## Ti2NiO5 in C2/c
HSE06 results
calculated minimum direct band gap: 3.81 eV

## RhHgAgF6 in P-31c
HSE06 results
calculated minimum direct band gap: 2.54 eV
calculated SOC-corrected band gap: 2.48 eV
calculated minimum direct band gap with spin-orbit coupling: 2.48 eV